compound, case, functional, remark, result
an O vacancy with added NH near the interface of amorphous SiO2 on amorphous InGaZnO4 (model 2), 5.7 Å into the amorphous SiO2 from interface 2, HISS, one site in one model; not checked against measurements, "passivation reaction energy (negative if exothermic) exchanging atoms with N2 molecules and H2 molecules, Fermi level at mid-gap of amorphous InGaZnO4 -1.30 eV; energy of the passivation reaction with NH3 that releases H2 (negative = exothermic), E_F at midgap of amorphous InGaZnO4 -0.08 eV"
dissociative ionization of gaseous BCl2(OH2) by electron impact to give BCl2 + H2O⁺ + 2 e⁻, -, B2GP-PLYP-D3(BJ)//ωB97X-D3(BJ), not checked against measurements, reaction threshold energy from thermochemistry at 0 K 12.75 eV
net ALD reaction RuF5(g) + 5/6 (CH3)2NNH2(g) → Ru(s) + 5 HF(g) + 5/3 HCN(g), -, optB88-vdW//rev-vdW-DF2, "this method missed its lab check, putting depositions too far uphill", "reaction energy (electronic) -1.67 eV; free energy of reaction, ΔG_r, at 200 °C and a partial pressure of 1 bar for each gas -5.17 eV; free energy of reaction, ΔG_r, at 300 °C and a partial pressure of 1 bar for each gas -5.83 eV; free energy of reaction, ΔG_r, at 400 °C and a partial pressure of 1 bar for each gas -6.50 eV"
wurtzite Ga0.75Sc0.25N with Gd on 4.17% of the cation sites, "stress-free, one quasi-random Ga34Sc12Gd2N48 cell, lowest unconstrained path found for polarization reversal in 48 formula units", r2SCAN+rVV10, 4f levels left out, average volume per cation in the transition-state structure 24.97 Å³; ratio of lattice constants c/a at the transition state 1.578; computed E_gap (at the transition state) 2.39 eV